H-Si(110) surface with each top Si atom singly terminated, etch step (*Si)(*SiH)2SiH + H2O(g) + H2O(g) → (*SiH)2SiH(OH) + *SiH + H2O(g) (H2O breaking the Si-Si back bond, with a second H2O as the proton's relay), simulation cell of 1.25 nm² / HSE06-D3(BJ)//r2SCAN+rVV10 (remark: not checked against measurements) / co-adsorption energy of the two reactant molecules (negative if bound): -0.49 eV / relative energy of the separated products (separated reactants = 0): -0.02 eV / reaction energy from separated reactants to separated products at the most favorable site found: -0.10 eV / energy of the adsorbed products relative to the separated reactants: -0.37 eV / E_des of the gaseous product: 0.35 eV